Task: estimate the DFT (r2SCAN) result for an O atom (bonded to 2 Ga and 2 Zn; 3.77 Å from the defect) at an O vacancy (charge 0; the missing O was bonded to 1 In, 1 Ga and 1 Zn; nearest metals Ga at 1.8 Å, In at 2.1 Å, Zn at 2.4 Å, Ga at 2.8 Å and Ga at 3.2 Å) in amorphous InGaZnO4 (remark: not checked against measurements; a learned potential made the glass; it may ionize in a larger cell; with the core hole its sign may differ).
Answer: initial-state oxygen 1s core-electron binding energy minus its mean value in the film without defects -0.13 eV and defect-induced initial-state shift in the O 1s binding energy of the same atom 0.02 eV